Simulation summary

crystal & symmetry & functional & formation energy from the elements [eV per atom] \\
\hline
Tm2Co2Al & Immm & r2SCAN & -0.35 \\
rhombohedral Sr2Zn15Al2 & R-3m, No. 166 & r2SCAN & -0.20 \\
Ca2Pd17 & R-3m & r2SCAN & -0.21 \\
TmPtSn & P-62m & r2SCAN & -1.19 \\
Nb12In3Sn & Pmmm & r2SCAN & -0.09 \\
orthorhombic ErMnSn2 & Pbam, No. 55 & r2SCAN & -0.47 \\
tetragonal Ho5Os4Ge10 & P4/mbm, No. 127 & r2SCAN & -0.60 \\
ThRh4B4 & P42/nmc & r2SCAN & -0.63 \\